Computed values

[the study of doping limits (r2SCAN, against HSE06's band edges)] LiZnBO3 (Cc, No. 9): n-type doping limit below the conduction-band bottom = 1.52 eV, p-type doping limit above the valence-band top = 1.80 eV
[r²SCAN] olivine-type Cd2GeO4 (100) surface (Pnma, No. 62), against: water: semilocal ionisation energy = 6.19 eV, semilocal electron affinity = 4.43 eV
[r2SCAN+rVV10] NbNi2Se3 (P2_1/m, No. 11): elongation of the equilibrium shape = 1.33, flatness of the equilibrium shape = 3.71, share of the equilibrium shape on its main form of face = 61 %, mean surface energy of the equilibrium shape = 0.432 J/m², formation energy of a 5 nm particle = -0.535 eV per atom, sphericity of the equilibrium shape = 0.67
[r²SCAN] Ta3W2Os (132) surface (Cmmm, No. 65): surface energy = 3.22 J/m²
[r²SCAN] Sc7Pd2Te2 (001) surface (Imm2, No. 44): surface energy = 0.99 J/m²
[r²SCAN] Ti3Ni4Ga2 (10-10) surface (P-3m1, No. 164), without spin polarization: surface energy = 2.06 J/m²
[r²SCAN] V3W6Mo2 (C2/m, No. 12): bulk modulus = 280 GPa
[TASK] InAlO3 (P6_3/mmc, No. 194): calculated band gap = 4.17 eV
[RPBE] Li4LaPd2 (211) surface (P4_2/mnm, No. 136), slab: large: adsorption energy of O by RPBE = -2.30 eV
[GGA-PBEsol] full-Heusler Ni2TiSn: magnetic moment = 0.00 μB per atom
[r²SCAN] ordered Sr0.8Ca0.2Cl2 (Immm, No. 71): depth of the self-trapped hole's level = 3.01 eV, hole self-trapping energy = 1.102 eV
[r2SCAN+rVV10] Al2GeS (I-42d): binding energy of a hydrogen-like donor = 36.6 meV, orbital radius of a hydrogen-like donor = 16.2 Å, static permittivity that screens a point charge = 12.1
[r²SCAN] Sr3Si2As4 (C2/c, No. 15): density = 4.21 g/cm³, energy above competing phases = -55 meV/atom, cohesive energy = 3.92 eV/atom
[r²SCAN] TiTcGa (I4mm), (110) surface: work function = 4.65 eV
[r²SCAN] orthorhombic MnNiGe (210) surface: surface energy = 1.34 J/m²
[r²SCAN] Ca3IrSn3 (C2/m): formation energy = -0.71 eV per atom